First-principles data

| Formula | Space group | Method | Remark | ΔEf [eV atom⁻¹] | measured |
|---|---|---|---|---|---|
| Li3AgI4 | Amm2 | HSE06 | - | -1.19 | - |
| MoMnFeGa | F-43m, no. 216 | RPA@PBEsol | doubtful: it includes the strain energy of another functional's geometry | -0.09 | - |
| ordered Cd0.875Mg0.125S0.875Se0.125 | R3m, no. 160 | SevenNet-l3i5 (machine-learned potential) | - | -0.73 | - |
| MoIrCo6 | P4/mmm | PBEsol | - | 0.03 | - |
| PdFe | Pm-3m, no. 221 | optB86b-vdW | not the ground state | 0.10 | - |
| SnMg4O5 | I4/mmm, no. 139 | PBEsol | - | -2.24 | - |
| Ge3SSe3Te2 | Cm, no. 8 | MACE-MPA-0 (machine-learned potential) | doubtful: it includes the strain energy of another functional's geometry | -0.07 | - |
| ordered In0.4Al0.6P0.8Sb0.2 | Imm2, no. 44 | PBEsol | - | -0.31 | - |
| Mg5Pd4Fe | P4/mmm, no. 123 | PBEsol | - | -0.48 | - |
| PbZrN2 | R-3m, no. 166 | RPA@r2SCAN | - | -0.67 | - |
| U2Fe2Sn | P4/mbm, no. 127 | PET-OMat-S (machine-learned potential) | - | -0.17 | - |
| MoPd3 | R-3m, no. 166 | HSE06 | - | -0.05 | - |
| BaCa2MgSi2O8 | P-3m1 | r2SCAN | - | -3.29 | - |
| PbReF6 | R-3, no. 148 | SevenNet-l3i5 (machine-learned potential) | - | -2.19 | - |
| CaH2 | Fm-3m, no. 225 | PET-MAD-S 1.6 (machine-learned potential) | - | -0.64 | CaH2 (orthorhombic, Pnma): formation enthalpy = -188.7 kJ/mol (298 K) |
| CaFeSb2O6 | R3, no. 146 | PBEsol | - | -1.65 | - |
| PN2Cl5 | P1, no. 1 | rev-vdW-DF2 | - | -0.54 | - |
| C12H4N2S2 | P-1, no. 2 | r2SCAN | doubtful: it includes the strain energy of another functional's geometry | 0.20 | - |
| CuAlTe2 | Pm, no. 6 | LDA | doubtful: it includes the strain energy of another functional's geometry | -0.24 | - |
| Ir5Al7 | P3m1, no. 156 | PBEsol | - | -0.39 | - |
| Zr2NiAu | Pmc21, no. 26 | LDA | doubtful: it includes the strain energy of another functional's geometry | -0.48 | - |
| Cs3In3Sb2 | R-3m, no. 166 | PBEsol | - | -0.15 | - |
| AgAu2CuIn2 | P3m1, no. 156 | PBEsol | - | -0.03 | - |
| AgAu5P | P4/mmm, no. 123 | r2SCAN | - | 0.08 | - |
| Hg3S2Se | R3m | HSE06 | doubtful: it includes the strain energy of another functional's geometry | -0.26 | - |
| MnBi2AlO6 | R3, no. 146 | PBEsol | - | -1.77 | - |
| Sr2ZrTaO6 | Fm-3m | r2SCAN | - | -3.34 | - |
| Hf2TiNi4Ge4 | Immm, no. 71 | r2SCAN+rVV10 | - | -0.68 | - |
| AlIr2Cu21 | P2/m, no. 10 | r2SCAN | - | -0.02 | - |
| EuCo4As3 | P4/mmm, no. 123 | PBEsol | - | -0.52 | - |
| Ni3Ge4 | C2/m, no. 12 | r2SCAN | - | -0.20 | - |
| TiCr2AlC2 | P63/mmc, no. 194 | PET-OMat-S (machine-learned potential) | - | -0.42 | - |